compound; system; functional; remark; result
single S vacancy in a freestanding 1T-ZrS2 monolayer; -; HSE06 hybrid DFT; "the spin is unsure; a carrier spreads over the cell; such sites, shapes and spins missed their lab check"; net spin moment (charge 0) 0.0 μB
amorphous Si2N2O slab bearing 1.7 NH2, 3.4 OH and 3.4 NH per square nanometer of surface; "band of the Si-N stretch of NH2 bonded to Si (mixed with the motion of the slab's own bonds; antisymmetric Si-N stretch of NH bonded to two Si; 3 modes per cell), 1.2 nm² cell"; rev-vdW-DF2; "not checked against measurements; one small patch, and a learned potential made the glass"; infrared intensity (per cell, field normal to the surface) 67 km/mol